First-principles data

In2S3 (Imm2), uniaxial [100] strain of -1% by mTASK → calculated band gap 2.49 eV; vs experiment: unstrained In2S3 (I41/amd): band gap 1.96 eV
NbFeIr6 (P-6m2) by HSE06 (remark: not the ground state) → calculated band gap 0.00 eV